Calculated properties

crystal & symmetry & case & theory & result & experiment \\
\hline
pyrite-type PbO2 & Pa-3 & C substituting for O, 1 in 16 & r2SCAN & lattice parameter a 5.477 Å; mean dopant–neighbour distance over the 3 closest atoms 2.032 Å; ΔV/V (per-atom volumes) 6.268 % & - \\
TiVGe & I4/mmm & - & r2SCAN & lattice parameter a 3.593 Å; c-axis length 13.91 Å & - \\
Ag$_2$ZnGeTe$_4$ & I-42m & - & r2SCAN & lattice parameter a 6.151 Å; c-axis length 12.95 Å & - \\
Ca$_4$Au$_5$In & P4/mmm & - & r2SCAN & lattice parameter a 3.603 Å; c-axis length 17.57 Å; ρ 9.173 g/cm3; mean nearest-neighbour distance 3.082 Å; shortest nearest-neighbor distance 3.004 Å & - \\
NbB$_2$ & P-3m1 & Si incorporated on the Nb sublattice, 1 in 18 & r2SCAN & lattice parameter a 3.096 Å; c-axis length 3.338 Å; mean dopant–neighbour distance over the 12 closest atoms 2.409 Å; ΔV/V (per-atom volumes) 0.011 % & - \\
Ti$_7$Al$_6$ & R-3m & - & r2SCAN & lattice parameter a 5.173 Å; c-axis length 27.53 Å & - \\
Ba$_4$ZnO & Cmcm & - & r2SCAN & lattice parameter a 10.49 Å; lattice parameter b 9.412 Å; c-axis length 10.88 Å; ρ 3.899 g/cm3; mean nearest-neighbour distance 2.662 Å; shortest nearest-neighbor distance 2.501 Å & - \\
rock-salt PbSe & Fm-3m & Na substituting for Pb, 3.7% Na & r2SCAN & lattice parameter a 6.155 Å; mean dopant–neighbour distance over the 6 closest atoms 3.075 Å; ΔV/V (per-atom volumes) -1.079 % & - \\
Cr4Ga & I4/m & - & r2SCAN & lattice parameter a 6.390 Å; c-axis length 2.888 Å; ρ 7.820 g/cm3; mean nearest-neighbour distance 2.449 Å; shortest nearest-neighbor distance 2.420 Å & - \\
CaF2-type CoSi$_2$ & - & - & r2SCAN & lattice parameter a 5.315 Å & a = 5.36 Å (fluorite, 298 K) \\
RuAl5 & I4/mcm & Pt substituting for Ru, 1 in 8 & r2SCAN & lattice parameter a 6.404 Å; c-axis length 9.699 Å; mean dopant–neighbour distance over the 10 closest atoms 2.629 Å; ΔV/V (per-atom volumes) 0.271 % & - \\
ScCu4Sn & F-43m & Li substituting for Cu, 1 in 16 & r2SCAN & lattice parameter a 7.063 Å; mean dopant–neighbour distance over the 6 closest atoms 2.494 Å; ΔV/V (per-atom volumes) 0.531 % & - \\
cubic perovskite SrSiO$_3$ & - & Ag incorporated on the Sr sublattice, 1 in 8 & r2SCAN & lattice parameter a 3.651 Å; mean dopant–neighbour distance over the 12 closest atoms 2.594 Å; ΔV/V (per-atom volumes) -0.550 % & - \\
cubic InP & F-43m & As incorporated on the In sublattice, 1 in 16 & r2SCAN & lattice parameter a 5.906 Å; mean dopant–neighbour distance over the 4 closest atoms 2.549 Å; ΔV/V (per-atom volumes) 0.115 % & - \\
GaAl$_3$PSb$_3$ & R3m & - & r2SCAN & lattice parameter a 4.250 Å; c-axis length 41.63 Å & - \\
orthorhombic InS & Pnnm & Rh substituting for In, 6.25% Rh & PBEsol & lattice parameter a 3.953 Å; lattice parameter b 11.10 Å; c-axis length 3.959 Å; mean dopant–neighbour distance over the 4 closest atoms 2.374 Å; ΔV/V (per-atom volumes) -5.920 % & - \\